First-principles data

NaBiSeTe (R3m) was studied in PET-MAD-S 1.6 (machine-learned potential), where its G_Hill equals 18.56 GPa, its polycrystalline Young's modulus (Hill) equals 46.72 GPa, its single-crystal elastic constant C11 equals 64.65 GPa, its single-crystal elastic constant C12 equals 20.09 GPa, its single-crystal elastic constant C13 equals 19.97 GPa and its single-crystal elastic constant C33 equals 45.11 GPa. Li2Ag3In3 (Cm) was studied in PET-OMAD-S (machine-learned potential), where its G_Hill equals 25.11 GPa, its polycrystalline Young's modulus (Hill) equals 66.42 GPa, its Hill-averaged Poisson ratio equals 0.322, its speed of sound (longitudinal, polycrystalline) equals 3.495 km/s, its polycrystalline transverse sound velocity equals 1.789 km/s and its elastic Debye temperature θD equals 227.5 K. NiRuSi2 (Pmn21) was studied in MACE-MPA-0 (machine-learned potential), where its G_Hill equals 98.24 GPa, its polycrystalline Young's modulus (Hill) equals 251.5 GPa, its Hill-averaged Poisson ratio equals 0.280, its speed of sound (longitudinal, polycrystalline) equals 6.844 km/s, its polycrystalline transverse sound velocity equals 3.784 km/s and its elastic Debye temperature θD equals 532.9 K. wurtzite InP (P63mc) was studied in Vashishta (force field), where its G_Hill equals 31.86 GPa, its polycrystalline Young's modulus (Hill) equals 82.64 GPa, its single-crystal elastic constant C11 equals 105.0 GPa, its single-crystal elastic constant C12 equals 43.20 GPa, its single-crystal elastic constant C13 equals 46.54 GPa and its single-crystal elastic constant C33 equals 131.2 GPa. Measurements on InP (F-43m) find a Young's modulus of 89 GPa. Measurements on InP (zincblende, F-43m) find a shear modulus of 36.5 GPa (isotropic polycrystal average). Within PET-MAD-S 1.6 (machine-learned potential), Hf2N6TiZr3 (Cm) is found to have a G_Hill of 134.2 GPa, a polycrystalline Young's modulus (Hill) of 333.4 GPa, a Hill-averaged Poisson ratio of 0.242, a speed of sound (longitudinal, polycrystalline) of 6.585 km/s, a polycrystalline transverse sound velocity of 3.841 km/s and an elastic Debye temperature θD of 560.3 K. Within PET-OMat-S (machine-learned potential), Hf2InZr3 (P-6m2) is found to have a G_Hill of 43.19 GPa, a polycrystalline Young's modulus (Hill) of 112.1 GPa, a single-crystal elastic constant C11 of 147.0 GPa, a single-crystal elastic constant C12 of 67.55 GPa, a single-crystal elastic constant C13 of 56.46 GPa and a single-crystal elastic constant C33 of 179.8 GPa. rock-salt SiC (Fm-3m) was studied in non-SCC DFTB (tight binding), where its G_Hill equals 247.6 GPa, its polycrystalline Young's modulus (Hill) equals 631.2 GPa, its energy per atom referenced to the R3m structure equals 897.7 meV atom⁻¹, its Hill-averaged Poisson ratio equals 0.275, its speed of sound (longitudinal, polycrystalline) equals 16.52 km/s and its polycrystalline transverse sound velocity equals 9.206 km/s. Experimentally, SiC (alpha, P63mc) has a Poisson's ratio of 0.14 (ceramic, 298 K, hot-pressed). Experimentally, SiC (phase not stated) has a shear modulus of 179 GPa (ceramic, armour-grade tile, density 3.152 g/cm3, ultrasonic), a longitudinal speed of sound of 11.73 km/s (ultrasonic) and a transverse speed of sound of 7.5 km/s (ceramic, 298 K, hot-pressed). Experimentally, SiC (α, P63mc) has a Young's modulus of 430 GPa (ceramic, extrapolated to zero porosity). Al2NP (R3m) was studied in LDA, where its G_Hill equals 50.24 GPa, its polycrystalline Young's modulus (Hill) equals 131.9 GPa, its single-crystal elastic constant C11 equals 176.3 GPa, its single-crystal elastic constant C12 equals 81.09 GPa, its single-crystal elastic constant C13 equals 68.39 GPa and its single-crystal elastic constant C33 equals 281.0 GPa. Within SevenNet-0 (machine-learned potential), CaS3V (P4mm) (remark: doubtful: it relaxed to a cell whose proportions differ from the given one's by over 8%) is found to have a G_Hill of 11.79 GPa, a polycrystalline Young's modulus (Hill) of 32.37 GPa, a single-crystal elastic constant C11 of 66.19 GPa, a single-crystal elastic constant C12 of 30.64 GPa, a single-crystal elastic constant C13 of 28.13 GPa and a single-crystal elastic constant C33 of 74.78 GPa. Nd2O6TiZn (P4/mmm) was studied in rigid-ion Morse (force field), where its G_Hill equals 84.65 GPa, its polycrystalline Young's modulus (Hill) equals 213.7 GPa, its single-crystal elastic constant C11 equals 287.6 GPa, its single-crystal elastic constant C12 equals 92.19 GPa, its single-crystal elastic constant C13 equals 92.72 GPa and its single-crystal elastic constant C33 equals 225.4 GPa. Within rigid-ion Morse (force field), SrAl2SnO6 (P4/mmm) is found to have a G_Hill of 72.53 GPa, a polycrystalline Young's modulus (Hill) of 193.7 GPa, a single-crystal elastic constant C11 of 238.9 GPa, a single-crystal elastic constant C12 of 206.4 GPa, a single-crystal elastic constant C13 of 137.7 GPa and a single-crystal elastic constant C33 of 320.4 GPa. Within EAM (force field), Co2NiAg (Pmm2) is found to have a G_Hill of 41.66 GPa, a polycrystalline Young's modulus (Hill) of 113.9 GPa, a Hill-averaged Poisson ratio of 0.367, a speed of sound (longitudinal, polycrystalline) of 4.642 km/s, a polycrystalline transverse sound velocity of 2.128 km/s and an elastic Debye temperature θD of 304.9 K.